{"formula": "hydrogen at an interstitial site near the junction of orthorhombic-phase Hf₀.₅Zr₀.₅O₂(100) and amorphous SiO₂", "case": "4.0 Å into the orthorhombic Hf0.5Zr0.5O2 from interface 2, bonded to 1 O at charge +1, bonded to 2 Hf + 1 Zr at charge -1", "xc": "HSE", "remark": "one site in one model; the H stays a proton, with its electrons on the stack's own atoms; this method missed its lab check", "isotropic 91Zr hyperfine splitting constant of the atom bearing the most spin density, in the 0 charge state [MHz]": 23.5}
{"formula": "oxygen vacancy near the a-ZrO₂/a-Al₂O₃ interface", "case": "distance to interface 2 = 4.1 Å, in a-ZrO₂, Zr coordination number 3", "xc": "HSE", "remark": "one site in one model; this method missed its lab check", "isotropic 91Zr hyperfine splitting constant of the atom bearing the most spin density, in the +1 charge state [MHz]": 23.6}